| compound | space group | case | functional | remark | formation energy [eV] |
|---|---|---|---|---|---|
| Al2Ga2In3Sb7 | Cm | neutral Ga antisite on the Sb site (site 4 of 7), 42-atom supercell, referenced to the pure elements | PBEsol | doubtful | 1.51 |